zinc-blende SiC, Gd_{C}, off-centre Gd configuration, q = +3, n_def = 1 × 10^20 cm^-3, phonon–electron scattering omitted / PBEsol (partly with r2SCAN force constants) + T-matrix and Boltzmann transport (remark: the same calculation in r2SCAN missed its lab check on dopants that give free carriers; the defect's scattering is probably a little low; may not be converged in the phonon mesh; from a small supercell, whose images affect the defect strongly) / κ_lat at 300 K with the defect modeled as a pure force-constant perturbation 175 W m-1 K-1